{"compound": "Ga2BiSbS4", "space_group": "P2", "method": "DFT-LDA", "remark": "doubtful: the cell and its end members may not have kept one structure", "mixing enthalpy with respect to P2/c GaBiS₂ and P2/c GaSbS₂ [meV atom⁻¹]": -0.393}